First-principles data

Crystal, Symmetry, Functional, Result
Ca2RhPd3Sn4, P-4m2, r2SCAN, mean Bader basin volume (Ca) 14.9 Å³; mean Bader basin volume (Rh) 23.0 Å³; mean Bader basin volume (Pd) 24.1 Å³; mean Bader basin volume (Sn) 23.4 Å³
CaZrIr₂Al, I4̄m2, r2SCAN, states at the Fermi level 0.49 per eV per atom
Sc₂Pd₉Sn, P4/mmm, r2SCAN, reflectance (450 nm) 66 %; reflectance (550 nm) 58 %; reflectance (633 nm) 54 %; reflectance (650 nm) 54 %
Sc₃TeSe, P2₁/m, r2SCAN, formation energy -1.20 eV/atom